{"compound": "Ba4Cd4SiGe3", "space_group": "I4mm", "method": "DFT-PBEsol", "lowest q = 0 optical phonon frequency ν_opt (minus sign if imaginary) [1/cm]": 58.79}
{"compound": "Cd2MnICl5", "space_group": "Cm", "method": "r2SCAN+rVV10", "average electron effective mass [mₑ]": 0.48}